Simulation summary

| crystal | space group | functional | remark | heat of formation [eV/atom] |
|---|---|---|---|---|
| Rb2NiCl5 | I4mm | LDA | doubtful: it includes the strain energy of another functional's geometry | -1.46 |